{"formula": "NH on am-Al2O3 with a surface OH concentration of 7.2×10¹⁴ cm⁻²", "case": "coverage 0.90 per nm², reacted: NH2 (with H from the surface, on O)", "xc": "ωB97M-V//r2SCAN+rVV10", "remark": "not checked against measurements; one small patch, and a learned potential made the glass; the surface is metastable, as it has a lower form; other products may be lower", "ΔE_ads, reactive, from the gas phase (exothermic < 0) [eV]": -2.15}
{"formula": "gas-phase dissociative electron attachment e⁻ + S(OH)(OiPr) → S(OH) + OiPr⁻", "xc": "PBE0-D3(BJ)//ωB97X-D3(BJ)", "remark": "not checked against measurements", "thermochemical onset at 0 K [eV]": 1.05}
{"formula": "CoSi", "sg": "P213", "case": "interstitial S", "xc": "r2SCAN meta-GGA", "remark": "a host atom left its site as it relaxed", "defect relaxation volume (216-site supercell) [Å3]": 23.2, "nearest defect atom–Co distance [Å]": 1.94, "Q_Bader(S), defect atom [e]": -1.40}
{"formula": "the gas-phase reaction InMe2(CH2SiMe3) → InMe2 + CH2SiMe3", "xc": "r2SCAN-D4//PBE0-D3(BJ)", "remark": "not checked against measurements", "bond dissociation energy at 298 K (as an enthalpy) [kJ/mol]": 245.8}
{"formula": "an isolated pair of neutral Nb and Re atoms", "case": "lowest electronic state found, head-on collision, by centre-of-mass energy", "xc": "scalar-relativistic MP2", "remark": "not checked against measurements; less sure, as one determinant describes the pair poorly", "distance of closest approach at 300 eV [Å]": 0.937}
{"formula": "In-Zn-O in the amorphous phase (In:Zn at. ratio 1:3)", "case": "O atom (bonded to 2 In and 2 Zn; 3.33 Å from the defect) at an O vacancy holding one H (charge -1; as H on metal; the missing O was bonded to 4 Zn; nearest metals Zn at 1.3 Å, Zn at 1.7 Å, Zn at 1.7 Å, Zn at 2.8 Å and In at 3.3 Å)", "xc": "LAK on r2SCAN geometries", "remark": "such values missed their lab check; a learned potential made the glass; it may ionize in a larger cell; metals trap two of the electrons, and in HSE06 such forms are almost never as stable as charge +1; includes a lasting rearrangement of the glass", "¹⁷O quadrupole coupling C_Q (eQV_zz/h) [MHz]": 1.87}
{"formula": "β-Si3N4(0001) (6.0 NH2/nm², 6.0 NH/nm²)", "case": "surface N atom (bonded to H and Si, and to Hf of the adsorbate; accepting an H bond from N; 0.1 Å above the adsorbate-free surface's top heavy atom) beside the adsorbed product of the step N-Hf(NEtMe)3* + NH3 → N-Hf(NH2)(NEtMe)2* + HNEtMe (earlier: Hf(NEtMe)4 binds at N-H and loses NEtMe as HNEtMe), coverage 0.67 per nm²", "xc": "r2SCAN+rVV10", "remark": "the product may have lower forms", "bond distance R(N–H) [Å]": 1.01, "bond distance R(N–Si) [Å]": 1.70, "N–Hf bond length to the adsorbate [Å]": 2.12, "d(H···A) of the H-bond accepted from N [Å]": 2.24}
{"formula": "gaseous B(SH)2⁻", "case": "singlet, anion of: bis(sulfanyl)boron", "xc": "ωB97X-D3(BJ)", "distance from central B to ligand S [Å]": 1.805, "angle between two B–S bonds [deg]": 114}
{"formula": "a free-standing (010) film of 5 cation layers cut from monoclinic (P21/c) ZrO2", "case": "bare", "xc": "r2SCAN+rVV10", "remark": "this method missed its lab check; it may have no barrier to the lower form; only metastable", "expansion (+) or contraction (−) of the 1–2 cation layer spacing relative to bulk (numbering starts at the face with the higher vacuum level) [%]": -7.9, "expansion (+) or contraction (−) of the 2–3 cation layer spacing relative to bulk (numbering starts at the face with the higher vacuum level) [%]": 1.7, "expansion (+) or contraction (−) of the 3–4 cation layer spacing relative to bulk (numbering starts at the face with the higher vacuum level) [%]": 0.1, "expansion (+) or contraction (−) of the 4–5 cation layer spacing relative to bulk (numbering starts at the face with the higher vacuum level) [%]": 0.4}
{"formula": "c-Si", "case": "point defect Li_Si, charge -1, 2 unpaired electrons", "xc": "HSE06 hybrid DFT", "remark": "rough, as its electronic state depends on the k-points; rough, as an atom is too loosely held to be harmonic", "Li–Si stretching force constant for the nearest Si atom [eV/Å²]": 3.9, "Li–Si stretching force constant for the 2nd to 4th nearest Si atoms [eV/Å²]": 3.3}
{"formula": "C", "sg": "Fd-3m", "case": "Al_C-Vac_C associate, in its lowest form at each charge", "xc": "HSE06 hybrid DFT", "defect relaxation volume for q = 0 [Å3]": 4.8, "biaxial strain coefficient of the defect formation energy ((001) plane, tensile positive), lowest value over all orientations, charge state 0 [meV/%]": -307, "maximum dE_f/dε over defect orientations for biaxial tensile strain in the (001) plane, charge state 0 [meV/%]": -222, "strain sensitivity of the defect formation energy under [110] uniaxial tensile stress, signed minimum over orientations (q = 0) [meV/%]": -268, "dE_f/dε for uniaxial stress ∥ [110] (ε > 0 in tension, q = 0, max. over orientations) [meV/%]": -19}
{"formula": "the gas-phase dissociation ZrCl2(OMe)⁺ → ZrCl2 + OCH3⁺ (rearranged)", "xc": "ωB97M-V//ωB97X-D3(BJ)", "remark": "not checked against measurements", "0 K dissociation energy [eV]": 5.24}